Calculated properties

TiHf3N4 in R-3m / PW91 / density of states N(E) averaged over approximately E_F ± 0.2 eV 0.327 states/eV per atom